{"compound": "CH4 on the fully Si–H terminated Si(111) surface", "system": "molecular adsorbate, areal density 0.87 nm⁻²", "method": "r2SCAN+rVV10", "remark": "not checked against measurements", "Ead (negative values indicate attraction to the surface) [eV]": -0.08}
{"compound": "HF adsorbed on fluorinated rutile TiO2(110), with 5.2 terminal F and 5.2 bridging F per nm²", "system": "coverage 0.87 per nm², intact", "method": "rev-vdW-DF2//r2SCAN+rVV10", "remark": "not checked against measurements; depends on the slab's thickness; the surface is metastable, as it has a lower form", "Ead (negative values indicate attraction to the surface) [eV]": -0.20}
{"compound": "Et2O adsorbed on hydroxylated α-Al2O3(0001), with 15.3 bridging OH per nm²", "system": "molecular adsorbate, areal density 0.73 nm⁻²", "method": "HSE06-D3//r2SCAN+rVV10", "remark": "not checked against measurements", "Ead (negative values indicate attraction to the surface) [eV]": -0.74}
{"compound": "I* on Co(0001)", "method": "rev-vdW-DF2", "remark": "this method missed its lab check", "adsorption energy, with more negative values meaning stronger binding [eV]": -3.25, "formation energy relative to HI(g) and H2(g) [eV]": -2.13}
{"compound": "PF3 adsorbed on Mo(110) with an I precoverage of 3.4 nm⁻²", "system": "slab area 1.75 × 10⁻¹⁴ cm² per cell", "method": "RPBE//rev-vdW-DF2", "remark": "the same calculation in rev-vdW-DF2 missed its lab check on clean surfaces", "adsorption energy, with more negative values meaning stronger binding [eV]": -0.97}
{"compound": "HCl adsorbed on hydroxylated wurtzite ZnO(10-10), with 3.0 terminal OH, 3.0 bridging OH and 3.0 H2O per nm²", "system": "molecular adsorbate, areal density 0.75 nm⁻²", "method": "RPA+rSE@PBEsol//r2SCAN+rVV10", "remark": "not checked against measurements; at best metastable, as a reacted form is lower in r2SCAN+rVV10", "Ead (negative values indicate attraction to the surface) [eV]": -0.38}
{"compound": "AlEt3 adsorbed on amorphous HfO2 with 6.7 OH per nm²", "system": "molecular adsorbate, areal density 0.84 nm⁻²", "method": "RPBE-D3//r2SCAN+rVV10", "remark": "not checked against measurements; one small patch, and a learned potential made the glass; counts from the monomer, though the vapour can be largely dimers", "Ead (negative values indicate attraction to the surface) [eV]": -1.71}
{"compound": "H2O2 adsorbed on low-cristobalite SiO2(101) with a surface Si–CH3 density of 4.9 nm⁻²", "system": "molecular adsorbate, areal density 0.61 nm⁻²", "method": "ωB97M-V//r2SCAN+rVV10", "remark": "not checked against measurements", "Ead (negative values indicate attraction to the surface) [eV]": -0.46}
{"compound": "SiH3N(CH3)2 on tetragonal MoSi2(112) with Si termination", "method": "r2SCAN+rVV10//rev-vdW-DF2", "remark": "the same calculation in rev-vdW-DF2 missed its lab check", "adsorption energy, with more negative values meaning stronger binding [eV]": -1.38, "formation energy with CH4(g), NH3(g), SiH4(g) and H2(g) as reference species [eV]": 0.48}
{"compound": "Ru(10-11) with adsorbed CH3CH(CH3)CH2CH(CH3)CH3", "method": "optB88-vdW//rev-vdW-DF2", "remark": "the same calculation in rev-vdW-DF2 missed its lab check", "adsorption energy, with more negative values meaning stronger binding [eV]": -0.90, "formation energy relative to CH4(g) and H2(g) [eV]": 2.85}
{"compound": "TaCl5 at the OH-terminated 4H-SiC(0001) surface, one OH per topmost Si", "system": "molecular adsorbate, areal density 1.02 nm⁻²", "method": "RPBE-D3//r2SCAN+rVV10", "remark": "not checked against measurements; an idealized termination", "Ead (negative values indicate attraction to the surface) [eV]": -0.43}
{"compound": "acetic acid adsorbed on fluorinated bixbyite In2O3(111), with 3.4 bridging F per nm²", "system": "molecular adsorbate, areal density 0.56 nm⁻²", "method": "ωB97M-V//r2SCAN+rVV10", "remark": "not checked against measurements", "Ead (negative values indicate attraction to the surface) [eV]": -1.49}
{"compound": "SiF4 on tetragonal WSi2(112) with Si termination", "method": "rev-vdW-DF2", "remark": "this method missed its lab check", "adsorption energy, with more negative values meaning stronger binding [eV]": -0.21, "formation energy E_f with respect to gaseous HF, SiH4 and H2 [eV]": -5.37}
{"compound": "HfCl4(ads) on bare monoclinic-phase ZrO2(001)", "system": "molecular adsorbate, areal density 0.93 nm⁻²", "method": "rev-vdW-DF2//r2SCAN+rVV10", "remark": "not checked against measurements; partly dissociated, with a bond stretched by over 18%; the surface is metastable, as it has a lower form; a bond of the surface opens", "Ead (negative values indicate attraction to the surface) [eV]": -3.61}
{"compound": "Si2H6 on Si-terminated C54 TiSi2(111) with 10.3 preadsorbed Cl atoms per nm²", "system": "slab area 1.36 × 10⁻¹⁴ cm² per cell", "method": "optB88-vdW//rev-vdW-DF2", "remark": "the same calculation in rev-vdW-DF2 missed its lab check on clean surfaces; the surface itself rearranges; the layer rearranges into a lower form than its reference; an adsorbed state may be short-lived; it may split as it lands; the layer has a lower arrangement that the search missed; may include a further rebuilding of the surface", "adsorption energy, with more negative values meaning stronger binding [eV]": -0.41}
{"compound": "Ir(211) with adsorbed SiF2", "method": "r2SCAN+rVV10//rev-vdW-DF2", "remark": "the same calculation in rev-vdW-DF2 missed its lab check", "adsorption energy, with more negative values meaning stronger binding [eV]": -3.99, "formation energy E_f with respect to gaseous HF, SiH4 and H2 [eV]": -4.85}